Compound & Space group & System & Method & Magnetic moment [μ_B/atom] \\
\hline
cubic AlCuNiIr & F-43m & on the lattice of IrPtCuAl & N12 & 0.00 \\
rhombohedral RuNaF6 & R-3 & -1% biaxial strain in the (0001) plane & r2SCAN+rVV10 & 0.38 \\